- the gas-phase dissociation AlCl3(NMe3)⁺ (in loosely held pieces) → AlCl3 + NMe3⁺: ωB97M-V//ωB97X-D3(BJ) (remark: not checked against measurements) dissociation energy at 0 K 0.29 eV
- the gas-phase dissociation Hthd⁺ → (CH3)2CC(OH)CHC(O)C(CH3)3⁺ (rearranged) + CH3, parent molecule: 2,2,6,6-tetramethyl-3,5-heptanedione (enol): ωB97M-V//ωB97X-D3(BJ) (remark: not checked against measurements) dissociation energy at 0 K 0.49 eV
- gas-phase dissociation GeMe2Et⁻ → GeMeEt + CH3⁻: ωB97M-V//ωB97X-D3(BJ) (remark: not checked against measurements) dissociation energy at 0 K 3.22 eV
- gas-phase dissociation CHF=CF⁺ → C2F2 + H⁺, parent molecule: 1,2-difluorovinyl radical: ωB97M-V//ωB97X-D3(BJ) (remark: not checked against measurements; a ground state's spin is unsure) dissociation energy at 0 K 6.50 eV